As4 Hg3 Na4 Zn1 (space group I-42m) by r²SCAN+SOC (remark: doubtful: it includes the strain energy of another functional's geometry) -> NaZnAs–NaHgAs mixing energy (P4/nmm endmembers as reference) 9.904 meV atom⁻¹
As4 Hg1 Na4 Zn3 (space group I-42m) by r²SCAN+SOC (remark: doubtful: it includes the strain energy of another functional's geometry) -> NaZnAs–NaHgAs mixing energy (P4/nmm endmembers as reference) 9.637 meV atom⁻¹